RbK2I3 [Immm], (010) surface, 10.7 Å film / GGA-PBEsol / electron affinity 1.71 eV
cubic Nb$_4$SnSe$_8$ [F$\bar{4}$3m], (001) facet, 10.5 Å thick / HSE / electron affinity 4.54 eV